| Crystal | Space group | Method | Mean interband ε2 from 800 to 2500 nm |
|---|---|---|---|
| ScRh4ZnIn2 | P4/mmm | r2SCAN | 25 |
| RuIr2Zn | P4/mmm | r2SCAN | 66 |
| TiNbMn2 | P4/mmm | r2SCAN | 22 |
| Sc3ZnN | Cmmm | r2SCAN | 24 |